Simulation summary

Ta₂CSe₂ [C2/m, No. 12] was studied in HSE06+D3(BJ), where its mean atomic volume equals 16.2 Å3/atom.
Within DFT (PBEsol), the AlB2-type TaB₂(112̄0) surface [P6/mmm, No. 191] (7.7 Å film) is found to have a workfunction of 4.81 eV. As measured, TaB2 (P6/mmm) has a work function of 4.09 eV (298 K).
the VTi₂Si₂(100) surface [P4/mbm, No. 127] (9.6 Å film) was studied in vdW-DF2 (remark: doubtful: it includes the strain energy of another functional's geometry), where its surface energy σ equals 2.12 J/m².
Within r2SCAN+D3(BJ)-ATM, Pd₂ZrSi₂ [Cmc2₁, No. 36] is found to have an electronic DOS in a window of about ±0.4 eV centered on the Fermi energy of 0.377 states/eV per atom.
Within DFT (PBEsol), a Sc substitutional on Zr in Zr₂Mg [C2/m, No. 12] (1 in 24) is found to have an electronic DOS in a window of about ±0.4 eV centered on the Fermi energy of 0.896 states/eV per atom.
A S substitutional on Te in InAgSeTe [R3m, No. 160] (1 in 7) was studied in MACE-MPA-0 (machine-learned potential), where its energy of substitution equals -0.28 eV.
Within r2SCAN meta-GGA, a neutral interstitial Ar atom in Sn₂AgTeSe₃ [R3̄m, No. 166] (28-atom cell, from the pure elements) (remark: doubtful: a reported test of magnetic order or of stability may not show what is said of it) is found to have a defect formation enthalpy ΔHf of 0.74 eV.
Within r2SCAN meta-GGA, the Al₄PAsSb₂(112̄0) surface [P3m1, No. 156] (8.3 Å film) is found to have an ionization potential (IP) of 5.34 eV.
A Ni substitutional on Pd (site 2 of 3) in Cu₃Au₂Pd₃ [Pmmm, No. 47] (1 in 12) was studied in DFT (PBEsol), where its energy of substitution equals 0.54 eV.
Within r2SCAN meta-GGA, Ca3La4 [I4/mmm] is found to have a mean atomic volume of 39.9 Å3/atom.
Within HSE06 hybrid DFT, Mo₂W₂Si₆GeC₉ [R3m, No. 160] (middle pair) is found to have an electronic DOS in a window of about ±0.4 eV centered on the Fermi energy of 0.242 states/eV per atom.
Within DFT (PBEsol), an Al substitutional on Sn (site 3 of 3) in Sn₅SrTe₆ [C2/m, No. 12] (1 in 15) (remark: doubtful) is found to have an energy of substitution of 0.54 eV.
Within DFT (PBEsol), the Co₂Sc₂Si(100) surface [Immm, No. 71] (3.8 Å film) is found to have a surface energy σ of 1.93 J/m².
Within r2SCAN meta-GGA, a Ni substitutional on Cu in AlCu₂PtSc₄ [R3̄m, No. 166] (1 in 8) is found to have an a-axis length of 4.631 Å, a lattice parameter c of 22.92 Å, a mean dopant–neighbour distance over the 14 closest atoms of 3.029 Å and a relative change in mean atomic volume of -0.430 %.
the TiZr₂Ge₂(100) surface [P4/mbm, No. 127] (10.4 Å film) was studied in r2SCAN+SOC, where its surface energy σ equals 2.28 J/m².
Within DFT (PBEsol), a Mo substitutional on Cd in CdTe (1 in 16) (remark: doubtful: a missing or small moment may come from starting with too little spin, or none) is found to have a net spin magnetisation per cell of 0.248 μB and a max. atomic spin moment ms of 0.186 μB.
Within optB88-vdW, the Zn₃Pt(100) surface [Pmmn, No. 59] (4.4 Å film) (remark: doubtful: it includes the strain energy of another functional's geometry) is found to have a surface energy σ of 1.32 J/m².
Within optPBE-vdW, the Al₂Ga₃P₃Sb₂(112̄0) surface [R3m, No. 160] (8.1 Å film) is found to have an ionization potential (IP) of 5.18 eV.
Ru₁₂W [Im3̄, No. 204] was studied in PET-OMat-S (machine-learned potential), where its bulk modulus B0 equals 273 GPa.
the In₅Pt(100) surface [P2₁/m, No. 11] (8.3 Å film) was studied in DFT (PBEsol), where its surface energy σ equals 0.66 J/m².
the Y₄LaSe₅(112̄0) surface [R3̄m, No. 166] (8.1 Å film) was studied in r2SCAN+D3(BJ), where its calculated bandgap equals 0.00 eV.
Zn₄Pt₄Sr₃ [I4̄3m, No. 217] was studied in r2SCAN+SOC, where its electronic DOS in a window of about ±0.4 eV centered on the Fermi energy equals 0.360 states/eV per atom.
Within HSE06 hybrid DFT, W2IrRh [I4/mmm] (remark: doubtful: it includes the strain energy of another functional's geometry) is found to have a formation energy of -0.29 eV per atom.
Hf₃S₄Te₂ [C2/m, No. 12] was studied in rVV10, where its bulk modulus B0 equals 29 GPa.